Calculated properties

Q: What does r2SCAN meta-GGA give for GeTi6Zn [P-6m2]?
A: The formation enthalpy is -0.3 eV per atom.

Q: What does DFT (PBEsol) give for BCsF4 [Pnma]?
A: The formation enthalpy is -3.1 eV per atom.
Experimentally, it has a formation enthalpy of -1887.8 kJ/mol (298 K).

Task: estimate the r2SCAN+rVV10 result for As3HgSi5Tl [R3m].
Answer: formation enthalpy 0.0 eV per atom

Task: estimate the r2SCAN meta-GGA result for CuPdSe3Te [Pc].
Answer: formation enthalpy -0.2 eV per atom

Q: What does DFT (PBE) give for GdO2Rb [R-3m]?
A: The formation enthalpy is -2.6 eV per atom.

Task: estimate the r2SCAN meta-GGA result for CuNi2O6Te [P1].
Answer: formation enthalpy -1.0 eV per atom

Task: estimate the r2SCAN meta-GGA result for F2OTi [R-3].
Answer: formation enthalpy -3.5 eV per atom

Task: estimate the DFT (PBE) result for FeLa2O6Rh [P2_1/c].
Answer: formation enthalpy -2.3 eV per atom

Task: estimate the r2SCAN+rVV10 result for Hf2BTe2 [R-3m].
Answer: formation enthalpy -0.8 eV per atom

Q: What does r2SCAN meta-GGA give for CuGaMg [Amm2]?
A: The formation enthalpy is -0.2 eV per atom.

Q: What does r2SCAN meta-GGA give for GdLaO3 [Pnma]?
A: The formation enthalpy is -3.7 eV per atom.

Task: estimate the r2SCAN+D4 result for INO2 [Pmmn].
Answer: formation enthalpy 0.0 eV per atom

Task: estimate the DFT (PBE) result for LaZnSn [P63/mmc].
Answer: formation enthalpy -0.6 eV per atom

Task: estimate the DFT (PBE) result for BaCsSbSnTe2 [Cmcm].
Answer: formation enthalpy -0.9 eV per atom

Q: What does r2SCAN+rVV10 give for AgCl3Mn [Cmc2_1]?
A: The formation enthalpy is -1.2 eV per atom.

Task: estimate the r2SCAN+U result for MgCdFe4O8 [F-43m].
Answer: formation enthalpy -1.8 eV per atom

Task: estimate the r2SCAN+rVV10 result for AgNaO2 [C2/m].
Answer: formation enthalpy -0.8 eV per atom

Q: What does r2SCAN+D4 give for BrIrSe2 [P2_1/c]?
A: The formation enthalpy is -0.4 eV per atom.

Task: estimate the r2SCAN+rVV10 result for Cl2Co [Pa-3].
Answer: formation enthalpy -0.9 eV per atom
Measurements on Cl2Co (R-3m) find a formation enthalpy of -77.8 kcal/mol, or -1.12 eV/atom (298 K).

Task: estimate the r2SCAN+rVV10 result for ClTl [Pnma].
Answer: formation enthalpy -1.2 eV per atom
In experiments on ClTl (Pm-3m), the formation enthalpy is -1.05 eV/atom (298 K).

Task: estimate the r2SCANh result for TlBi2O4Br [Amm2].
Answer: formation enthalpy -1.1 eV per atom

Task: estimate the r2SCAN+rVV10 result for F10FrSb3 [C2/m].
Answer: formation enthalpy -2.6 eV per atom

Q: What does DFT (PBE) give for Th3P4-type La3S4 (ISPIN = 1)?
A: The formation enthalpy is -2.2 eV per atom.
In the lab, La3S4 (I-43d) shows a formation enthalpy of -401 kcal/mol (298 K).

Q: What does r2SCAN+U give for Ba2O6UV [Fm-3m]?
A: The formation enthalpy is -3.3 eV per atom.